Calculated properties

Calculations on cubic LiF (No. 225) (under uniaxial tension along [110], all other stress components relaxed) with r²SCAN yield a Li-F bond length (most elongated bond of this type) under a tensile strain of 12.5% of 2.123 Å.